First-principles data

compound & case & functional & remark & ΔG°(25 °C) [kJ/mol] \\
\hline
aqueous conversion of [MoO2(C6H5O2)(OH)(H2O)] (distorted octahedral, singlet, ligand bound by 1 phenolic O and 1 phenolic OH, protonated at coordinated phenolic O) to [MoO2(C6H5O2)(OH)] (trigonal bipyramidal, singlet, ligand bound by 1 phenolic O and 1 phenolic OH, protonated at coordinated phenolic O) & balanced by liquid water; ligand, in any protonation state: catecholate & LC-ωPBE-D3(BJ)/SMD//B3LYP-D4 with no outer waters & not checked against measurements & 1.8 \\
aqueous conversion of [Fe(CN)2(H2O)4]⁺ (octahedral, sextet, ligand bound by 2 C) to [Fe(CN)(HCN)(OH)(H2O)3]⁺ (octahedral, sextet, ligand bound by 1 C and 1 N, protonated at C) & balanced by liquid water; ligand, in any protonation state: cyanide & ωB97M-V/SMD//B3LYP-D4 with no outer waters & not checked against measurements & -5.4 \\
the aqueous conversion of [Sb(C2O4)(OH)2]⁻ (seesaw, singlet, ligand bound by 2 carboxyl O) to [Sb(C2O4)(OH)2(H2O)]⁻ (square pyramidal, singlet, ligand bound by 2 carboxyl O) & balanced by liquid water; ligand, in any protonation state: oxalate & PBE0-D3(BJ)/SMD//B3LYP-D4 with no outer waters & not checked against measurements & 15.8 \\
the aqueous conversion of [Ti(C5H7O2)(OH)3(H2O)] (distorted octahedral, singlet, ligand bound by 2 carbonyl O) to [Ti(C5H7O2)(OH)3] (trigonal bipyramidal, singlet, ligand bound by 2 carbonyl O) & balanced by liquid water; ligand, in any protonation state: acetylacetonate & ωB97M-V/SMD//B3LYP-D4 with no outer waters & not checked against measurements & 5.8 \\
aqueous conversion of [Hf(HPO4)(H2PO4)(OH)(H2O)3] (pentagonal bipyramidal, singlet, ligand bound by 3 phosphoryl O, protonated at phosphoryl O ×3) to [Hf(HPO4)(H2PO4)(OH)(H2O)4] (pentagonal bipyramidal, singlet, ligand bound by 2 phosphoryl O, protonated at phosphoryl O ×3) & balanced by liquid water; ligand, in any protonation state: phosphate & ωB97M-V/SMD//B3LYP-D4 with no outer waters & not checked against measurements & 27.9 \\
aqueous conversion of [Co(C6H4O2)2]²⁻ (distorted tetrahedral, quartet, ligand bound by 4 phenolic O) to [Co(C6H4O2)2(H2O)]²⁻ (trigonal bipyramidal, quartet, ligand bound by 4 phenolic O) & balanced by liquid water; ligand, in any protonation state: catecholate & r²SCAN-D4/SMD//B3LYP-D4 with no outer waters & not checked against measurements & 16.7 \\
aqueous conversion of [La(C6H5O7)(H2O)6] (tricapped trigonal prismatic, singlet, ligand bound by 3 carboxyl O, protonated at alcohol O) to [La(C6H5O7)(H2O)5] (dodecahedral, singlet, ligand bound by 1 alcohol OH and 2 carboxyl O, protonated at coordinated alcohol O) & balanced by liquid water; ligand, in any protonation state: citrate & LC-ωPBE-D3(BJ)/SMD//B3LYP-D4 with no outer waters & not checked against measurements & -23.6 \\
aqueous conversion of [Mn(OH)2(H2O)3] (distorted trigonal bipyramidal, sextet) to [Mn(OH)2(H2O)] (trigonal planar, sextet) & balanced by liquid water & PBE0-D3(BJ)/SMD//B3LYP-D4 with no outer waters & not checked against measurements & 15.0 \\
the aqueous conversion of [In(C6H15NO3)(H2O)3]³⁺ (capped octahedral, singlet, ligand bound by 3 alcohol OH and 1 amine N, protonated at coordinated alcohol O ×3) to [In(C6H15NO3)(H2O)5]³⁺ (octahedral, singlet, ligand bound by 1 alcohol O, protonated at alcohol O ×2 and amine N) & balanced by liquid water; ligand, in any protonation state: triethanolamine & PBE0-D3(BJ)/SMD//B3LYP-D4 with no outer waters & not checked against measurements & 15.3 \\
aqueous conversion of [Ni(HO2)(OH)(H2O)4] (octahedral, triplet, ligand bound by 1 O, protonated at O) to [Ni(HO2)(OH)(H2O)3] (square pyramidal, triplet, ligand bound by 1 O, protonated at O) & balanced by liquid water; ligand, in any protonation state: peroxide & r²SCAN-D4/SMD//B3LYP-D4 with no outer waters & not checked against measurements & 18.7 \\
the aqueous conversion of [In(C6H12NO4)(H2O)3]²⁺ (capped octahedral, singlet, ligand bound by 2 alcohol OH, 1 amine N and 1 carboxyl O, protonated at coordinated alcohol O ×2) to [In(C6H12NO4)(H2O)2]²⁺ (octahedral, singlet, ligand bound by 2 alcohol OH, 1 amine N and 1 carboxyl O, protonated at coordinated alcohol O ×2) & balanced by liquid water; ligand, in any protonation state: bicinate & PBE0-D3(BJ)/SMD//B3LYP-D4 with no outer waters & not checked against measurements & 9.4 \\
the aqueous conversion of [Cu(C3H10N2)(H2O)3]²⁺ (square pyramidal, doublet, ligand bound by 2 amine N) to [Cu(C3H10N2)(H2O)4]²⁺ (octahedral, doublet, ligand bound by 2 amine N) & balanced by liquid water; ligand, in any protonation state: 1,3-diaminopropane & ωB97M-V/SMD//B3LYP-D4 with no outer waters & not checked against measurements; a structure keeps a stray imaginary mode & 0.1 \\
the aqueous conversion of [Al(C4H4O6)(H2O)4]⁺ (octahedral, singlet, ligand bound by 1 alcohol O and 1 carboxyl O, protonated at alcohol O and carboxyl O) to [Al(C4H4O6)(H2O)3]⁺ (octahedral, singlet, ligand bound by 1 alcohol OH and 2 carboxyl O, protonated at alcohol O and coordinated alcohol O) & balanced by liquid water; ligand, in any protonation state: L-tartrate & r²SCAN-D4/SMD//B3LYP-D4 with no outer waters & not checked against measurements & 10.8 \\
the aqueous conversion of [Ag(HSO4)(H2O)3] (roughly tetrahedral, singlet, ligand bound by 1 sulfuryl O, protonated at sulfuryl O) to [Ag(HSO4)(H2O)2] (T-shaped, singlet, ligand bound by 1 sulfuryl O, protonated at sulfuryl O) & balanced by liquid water; ligand, in any protonation state: sulfate & PBE0-D3(BJ)/SMD//B3LYP-D4 with no outer waters & not checked against measurements & 0.7 \\
aqueous conversion of [SnCl2(H2O)4]²⁺ (octahedral, singlet) to [SnCl2(H2O)5]²⁺ (pentagonal bipyramidal, singlet) & balanced by liquid water & ωB97M-V/SMD//B3LYP-D4 with no outer waters & not checked against measurements & 11.2 \\
the aqueous conversion of [Cu(CH3S)(H2O)2] (trigonal planar, singlet, ligand bound by 1 thiol S) to [Cu(CH3S)(H2O)] (linear, singlet, ligand bound by 1 thiol S) & balanced by liquid water; ligand, in any protonation state: methanethiolate & ωB97M-V/SMD//B3LYP-D4 with 12 explicit outer waters and a learned potential's vibrations & not checked against measurements; unsure by about 10 kJ/mol & 6.0 \\
aqueous conversion of [Fe(C2H2N3)(H2O)5]⁺ (octahedral, quintet, ligand bound by 1 ring N) to [Fe(C2H3N3)(OH)(H2O)4]⁺ (octahedral, quintet, ligand bound by 1 ring N, protonated at ring N) & balanced by liquid water; ligand, in any protonation state: 1,2,4-triazole & PBE0-D3(BJ)/SMD//B3LYP-D4 with no outer waters & not checked against measurements & 12.8 \\
aqueous conversion of [Sn(NH3)(H2O)5]²⁺ (distorted pentagonal pyramidal, singlet) to [Sn(NH3)(H2O)3]²⁺ (seesaw, singlet) & balanced by liquid water & LC-ωPBE-D3(BJ)/SMD//B3LYP-D4 with no outer waters & not checked against measurements & -13.4 \\
aqueous conversion of [Cu(C3H4N2)(H2O)3]⁺ (roughly seesaw, singlet, ligand bound by 1 ring N, protonated at ring N) to [Cu(C3H4N2)(H2O)2]⁺ (T-shaped, singlet, ligand bound by 1 ring N, protonated at ring N) & balanced by liquid water; ligand, in any protonation state: pyrazole & r²SCAN-D4/SMD//B3LYP-D4 with no outer waters & not checked against measurements & -5.3 \\
aqueous conversion of [Zr(O2)(OH)2(H2O)2] (roughly trigonal prismatic, singlet, ligand bound by 2 O) to [Zr(HO2)(OH)3(H2O)] (octahedral, singlet, ligand bound by 1 O and 1 OH, protonated at coordinated O) & balanced by liquid water; ligand, in any protonation state: peroxide & ωB97M-V/SMD//B3LYP-D4 with no outer waters & not checked against measurements & 7.0 \\
the aqueous conversion of [Co(C2H7NO)2(H2O)2]²⁺ (octahedral, quartet, ligand bound by 2 alcohol OH and 2 amine N, protonated at coordinated alcohol O ×2) to [Co(C2H7NO)2(H2O)3]²⁺ (octahedral, quartet, ligand bound by 1 alcohol OH and 2 amine N, protonated at alcohol O and coordinated alcohol O) & balanced by liquid water; ligand, in any protonation state: ethanolamine & PBE0-D3(BJ)/SMD//B3LYP-D4 with no outer waters & not checked against measurements & 18.8 \\
aqueous conversion of [Ge(C3H2O4)(OH)3(H2O)]⁻ (distorted octahedral, singlet, ligand bound by 2 carboxyl O) to [Ge(C3H2O4)(OH)3]⁻ (trigonal bipyramidal, singlet, ligand bound by 2 carboxyl O) & balanced by liquid water; ligand, in any protonation state: malonate & PBE0-D3(BJ)/SMD//B3LYP-D4 with no outer waters & not checked against measurements & -19.9 \\
the aqueous conversion of [SnCl(H2O)3]⁺ (seesaw, singlet) to [SnCl(H2O)2]⁺ (trigonal pyramidal, singlet) & balanced by liquid water & r²SCAN-D4/SMD//B3LYP-D4 with no outer waters & not checked against measurements & 7.7 \\
aqueous conversion of [Al(C2HO4)(H2O)4]²⁺ (octahedral, singlet, ligand bound by 2 carboxyl O, protonated at carboxyl O) to [Al(C2HO4)(H2O)5]²⁺ (octahedral, singlet, ligand bound by 1 carboxyl O, protonated at carboxyl O) & balanced by liquid water; ligand, in any protonation state: oxalate & ωB97M-V/SMD//B3LYP-D4 with 12 explicit outer waters and a learned potential's vibrations & not checked against measurements; unsure by about 10 kJ/mol & 3.0 \\
aqueous conversion of [Hf(HPO4)(H2PO4)(OH)(H2O)3] (pentagonal bipyramidal, singlet, ligand bound by 3 phosphoryl O, protonated at phosphoryl O ×3) to [Hf(HPO4)(H2PO4)(OH)(H2O)4] (dodecahedral, singlet, ligand bound by 3 phosphoryl O, protonated at phosphoryl O ×3) & balanced by liquid water; ligand, in any protonation state: phosphate & ωB97M-V/SMD//B3LYP-D4 with 12 explicit outer waters and a learned potential's vibrations & not checked against measurements; unsure by about 10 kJ/mol & 20.0 \\
aqueous conversion of [ZnF(OH)(H2O)3] (trigonal bipyramidal, singlet) to [ZnF(OH)(H2O)4] (octahedral, singlet) & balanced by liquid water & ωB97M-V/SMD//B3LYP-D4 with 12 explicit outer waters and a learned potential's vibrations & not checked against measurements; unsure by about 10 kJ/mol & 2.0 \\
aqueous conversion of [Sb(C3H2O4)(OH)(H2O)] (seesaw, singlet, ligand bound by 2 carboxyl O) to [Sb(C3H2O4)(OH)] (trigonal pyramidal, singlet, ligand bound by 2 carboxyl O) & balanced by liquid water; ligand, in any protonation state: malonate & ωB97M-V/SMD//B3LYP-D4 with no outer waters & not checked against measurements & 2.1 \\
aqueous conversion of [TiOCl2(OH)(H2O)2]⁻ (distorted octahedral, singlet) to [TiOCl2(OH)]⁻ (tetrahedral, singlet) & balanced by liquid water & r²SCAN-D4/SMD//B3LYP-D4 with no outer waters & not checked against measurements & -10.4 \\
aqueous conversion of [Hf(HPO4)(OH)2(H2O)3] (pentagonal bipyramidal, singlet, ligand bound by 2 phosphoryl O, protonated at phosphoryl O) to [Hf(HPO4)(OH)2(H2O)3] (octahedral, singlet, ligand bound by 1 phosphoryl O, protonated at phosphoryl O) & ligand, in any protonation state: phosphate & ωB97M-V/SMD//B3LYP-D4 with no outer waters & not checked against measurements & 9.4 \\
aqueous conversion of [Cu(NH3)(OH)(H2O)3]⁺ (square pyramidal, doublet) to [Cu(NH3)(OH)(H2O)4]⁺ (octahedral, doublet) & balanced by liquid water & LC-ωPBE-D3(BJ)/SMD//B3LYP-D4 with no outer waters & not checked against measurements & 13.4 \\
aqueous conversion of [Y(H3SiO4)(H2O)7]²⁺ (dodecahedral, singlet, ligand bound by 1 O, protonated at O ×3) to [Y(H3SiO4)(H2O)6]²⁺ (capped trigonal prismatic, singlet, ligand bound by 1 O, protonated at O ×3) & balanced by liquid water; ligand, in any protonation state: silicate & PBE0-D3(BJ)/SMD//B3LYP-D4 with no outer waters & not checked against measurements & 2.5 \\
aqueous conversion of [Zn(C6H5O7)(OH)(H2O)]²⁻ (distorted trigonal bipyramidal, singlet, ligand bound by 1 alcohol OH and 2 carboxyl O, protonated at coordinated alcohol O) to [Zn(C6H5O7)(OH)]²⁻ (tetrahedral, singlet, ligand bound by 1 alcohol OH and 2 carboxyl O, protonated at coordinated alcohol O) & balanced by liquid water; ligand, in any protonation state: citrate & LC-ωPBE-D3(BJ)/SMD//B3LYP-D4 with no outer waters & not checked against measurements & -7.7 \\